Calculated properties

1. rhombohedral BiGaSe2Te in R3m: r2SCAN+D3(BJ) directionally averaged hole effective mass (harmonic mean) 0.424 m_e
2. orthorhombic ScTaSn2 in Pmn2_1: PW91 DOS near EF (about ±0.4 eV) 0.523 states/eV per atom
3. monoclinic HfTi3O8 in C2/m, uniaxial strain ε = +0.8% along [001]: HSE06+D3(BJ)-ATM computed energy band gap 3.43 eV
4. monoclinic BST50 (BaSrTi2O6) in Pm, uniaxial strain ε = -1.5% along [100]: rigid-ion Morse (force field) (remark: doubtful) strain energy Es 1.331 meV/atom, uniaxial stress (+ tensile, − compressive) -2.336 GPa
5. Mg2SnSiO6 in R3, -1.5% biaxial strain in the (0001) plane: PBE (remark: doubtful) directionally averaged hole effective mass (harmonic mean) 2.045 m_e
6. monoclinic BiSbSe3 in C2/m: rVV10 formation enthalpy -0.26 eV atom⁻¹
7. rhombohedral NiPt in R-3m: MACE-MPA-0 (machine-learned potential) energy per atom referenced to the P2 structure 7.36 meV/atom
8. cubic K2NbSbO6 in Fm-3m: SevenNet-0 (machine-learned potential) bulk modulus K 152 GPa
9. cubic HgSe2 in Pa-3: LDA DOS near EF (about ±0.4 eV) 0.277 states/eV per atom
10. orthorhombic In3GaS4 in Cmmm, at the lattice parameters of In3GaSe4: PBEsol DOS near EF (about ±0.2 eV) 0.314 states/eV per atom
11. monoclinic GeZrO4 in P2_1/m, uniaxial strain ε = +1% along [010]: PBE unit-cell parameter a 5.633 Å, b lattice parameter 3.752 Å, c lattice constant 7.044 Å, crystallographic density Dx 5.214 g/cm³, avg. NN distance rNN 1.857 Å, minimum distance from Zr to its nearest neighbors 1.934 Å
12. monoclinic ZrPtSe4 in C2/m: rev-vdW-DF2 mean atomic volume 23.5 Å3/atom
13. InGa2AlO6 in Cm, +1.5% biaxial strain in the (001) plane: PBEsol largest In–ligand distance in the first coordination shell 2.227 Å, lattice strain Δd/d0 of the (001) planes -0.916 %
14. Ba2CaOsO6 in Fm-3m: r²SCAN DOS near EF (about ±0.2 eV) 0.434 states/eV per atom, spin polarization near EF 100 %, maximum site-projected spin moment 0.949 μB
15. hexagonal Pt6TiSi2 in P-6, -1% (0001) biaxial strain: r²SCAN lattice strain Δd/d0 of the (0001) planes 1.646 %
16. trigonal Pb5C4Ge in P3m1, pressure: 3 GPa: r²SCAN mean atomic volume 20.3 Å3/atom